With HSE06, we obtain for the (Ca_Al + Cu_i) complex in α-Al2O3 (charge +2, spin 1, about C1 symmetry, nucleus: O with 1 Cu at 1.92 Å and 4 Al at 1.93 to 2.13 Å, 1.92 Å from the atom with the most spin) an oxygen-17 hyperfine interaction tensor eigenvalue closest to zero of -4.10 MHz, a ¹⁷O HFC principal value Aii (second largest in magnitude) of -4.16 MHz, a largest-magnitude principal value of the ¹⁷O hyperfine tensor of -47.8 MHz and a core contribution to the ¹⁷O Fermi contact term of 11.4 MHz.